DFT results

[r²SCAN+rVV10] HNEtMe adsorbed on Ir(111), with a quarter layer of O in fcc hollows (2×2), coverage 0.98 per nm², intact: length of the shortest adsorbate-to-surface N-Ir bond = 2.20 Å, largest adsorption-induced change in C-N bond length = 0.044 Å, largest adsorption-induced change in C-H bond length = -0.015 Å